Computed values

formula & case & method & remark & d_avg of the bonds involved in the stretching mode [Å] \\
\hline
(101) surface of α-cristobalite SiO2 with 4.9 Q³ silanols/nm² & band of the symmetric N-C stretch of CH3 bonded to N (3 modes per cell) at the reacting site after the step Hf-O-H* + Hf(NMe2)4 → Hf-O-Hf(NMe2)3* + HNMe2 (earlier: HfCl4 binds at O-H and loses Cl as HCl, then H2O replaces the grafted group's Cl with OH, releasing HCl (three times)), lateral cell size 1.6 nm² & rev-vdW-DF2 & the product may have lower forms & 1.460 \\